Simulation summary

[r2SCAN] amorphous InGaZnO4, O atom (bonded to 2 In and 2 Ga at 1.88 to 2.63 Å), defect-free, quenched sample 7 (remark: such values missed their lab check; a learned potential made the glass): nuclear quadrupole coupling constant C_Q of ¹⁷O = -2.95 MHz, asymmetry parameter of the nuclear quadrupole interaction = 0.71